Calculated properties

α-quartz SiO2 (P3221), C on O's site next to Sn on Si's site, charge -1, spin 1/2, about C1 symmetry, nucleus: O with 2 Si at 1.60 to 1.61 Å, 2.86 Å from the atom with the most spin by PBEsol on HSE06 geometries → isotropic ¹⁷O hyperfine coupling a -6.99 MHz, axial ¹⁷O hyperfine coupling b (A∥ = a + 2b) -1.96 MHz, quadrupole coupling eQVzz/h of ¹⁷O -5.45 MHz, net spin on the atom (in its Voronoi cell) 0.015 electrons
monoclinic HfO2 (P21/c), interstitial Hf, charge +1, spin 1/2, about C1 symmetry, nucleus: O with 4 Hf at 2.11 to 2.25 Å, 2.24 Å from the atom with the most spin by PBEsol on HSE06 geometries → isotropic ¹⁷O hyperfine coupling a -4.96 MHz, axial ¹⁷O hyperfine coupling b (A∥ = a + 2b) -2.10 MHz, quadrupole coupling eQVzz/h of ¹⁷O 1.98 MHz, net spin on the atom (in its Voronoi cell) 0.038 electrons